Calculated properties

According to DFT (r2SCAN), the (10-1) surface of Sr2BiTaO6 in P21/c has a surface energy of 0.72 J/m².
At the DFT (r2SCAN) level, rhombohedral Al7As8S8TlZn8(11-20) surface in R3m shows a surface energy of 0.60 J/m².
At the DFT (r2SCAN) level, rhombohedral C4TaWZr2(01-18) surface in R-3m shows a surface energy of 1.57 J/m².
At the DFT (r2SCAN) level, cubic perovskite strontium manganite(110) surface shows a surface energy of 1.36 J/m².
According to DFT (r2SCAN), trigonal Ba2Gd5Sb3Te4(01-13) surface in P3m1 has a surface energy of 0.56 J/m².
At the DFT (r2SCAN) level, tetragonal calcium metagermanate(001) surface in I41/a (same facet, different termination) (remark: may be polar) shows a surface energy of 1.38 J/m².
According to DFT (r2SCAN), rhombohedral AsCdNaS3Sr3(10-17) surface in R3m has a surface energy of 0.46 J/m².
At the DFT (r2SCAN) level, the (10-17) surface of Nd5NSe4 in R-3m (remark: perhaps lowered by a distortion) shows a surface energy of 0.60 J/m².